{"formula": "amorphous ternary oxide containing indium and zinc in a mole ratio of 2 to 1", "case": "O atom (bonded to 4 In; 2.99 Å from the defect) at an O vacancy (charge +2; the missing O was bonded to 4 In and 1 Zn; nearest metals Zn at 2.3 Å, In at 2.4 Å, In at 2.4 Å, In at 2.5 Å and In at 2.8 Å)", "xc": "HSE06 on r2SCAN geometries", "remark": "such values missed their lab check; a learned potential made the glass; includes a lasting rearrangement of the glass", "¹⁷O C_Q [MHz]": 3.67}
{"formula": "amorphous In-Ga-Zn oxide (In:Ga:Zn = 2:3:1)", "case": "O atom (neighbours Ga at 1.86 Å (which has 4 O), Ga at 1.95 Å (5 O), In at 2.16 Å (4 O); 3.64 Å from the defect) at interstitial H (charge -1; as H on metal; nearest metals In at 1.7 Å, Zn at 2.7 Å, Zn at 2.9 Å, Ga at 3.3 Å and Ga at 3.8 Å)", "xc": "LAK on r2SCAN geometries", "remark": "such values missed their lab check; a learned potential made the glass; usually not the lowest form at this charge; includes a lasting rearrangement of the glass", "¹⁷O C_Q [MHz]": 5.95, "EFG tensor asymmetry": 0.43}